C8H20AsLiO4 in C2/c, monoclinic, at 9 GPa / r2SCAN+rVV10 / net magnetic moment μ 0.06 μB/atom
VCo2Pb in I4/mmm, tetragonal, lattice parameters set to VCo2Ge values / PBEsol+SOC / net magnetic moment μ 0.55 μB/atom
MnFe3Co2Pt4 in Pmm2, orthorhombic, lattice parameters set to MnFe3Co2Ni4 values / HSE03 / net magnetic moment μ 1.84 μB/atom
NiAg2Mn2O6 in R3, rhombohedral / r2SCAN+rVV10 / net magnetic moment μ 0.18 μB/atom
C4H24Cl2N8NiO8Se4 in P-1, triclinic / r2SCAN+rVV10 / net magnetic moment μ 0.04 μB/atom
W2ReTe4Se2 in P3m1, trigonal / HSE06 hybrid DFT (remark: doubtful) / net magnetic moment μ 0.05 μB/atom
RaMnSO6 in P312, trigonal, at 6 GPa / HSE06 hybrid DFT / net magnetic moment μ 0.33 μB/atom
YRu3AlSb in P-6m2, hexagonal / DFT (PBEsol) / net magnetic moment μ 0.06 μB/atom
TiV2Ta3Ge3 in Amm2, +4.5% shear strain between [001] and [100] / r2SCAN meta-GGA / net magnetic moment μ 0.35 μB/atom
Na2Mn3Cl8 in R-3m, rhombohedral, parallel magnetic moments / DFT (PBEsol) / net magnetic moment μ 1.15 μB/atom
Na3Mn2BiO6 in C2, monoclinic / DD-r2SCANH / net magnetic moment μ 0.00 μB/atom
Mg2GdAg in I4/mmm, tetragonal / WC / net magnetic moment μ 0.00 μB/atom